Calculations on a rearranged form of amorphous Si3N4 with F and NH, after adsorbing 6.9 HF per nm² (1.16 nm² cell) with r2SCAN+rVV10 (remark: a rebuilt layer, which a real surface needn't reach; from a provisional projection; one patch of a glass that a learned potential made) yield an average ICOHP of uncleaved silicon–nitrogen back bonds before the surface is modified (raised surface Si with 2 added F attached) of -8.08 eV and a mean ICOHP after surface treatment for the intact silicon–nitrogen back bonds of a lifted surface Si attached to 2 added F of -8.75 eV.